We ran hybrid DFT (HSE06) on Zr on C's site in C [Fd-3m] (charge -1, spin 1/2, about D2d symmetry, nucleus: C with 4 C at 1.51 to 1.54 Å, 5.07 Å from the atom with the most spin, mean of 8 alike) and found that its principal ¹³C hyperfine value (smallest in size) is 3.38 MHz, its principal ¹³C hyperfine value (middle in size) is 3.46 MHz, its principal ¹³C hyperfine value (largest in size) is 3.57 MHz and its core-polarization part of the isotropic ¹³C hyperfine coupling is 0.16 MHz.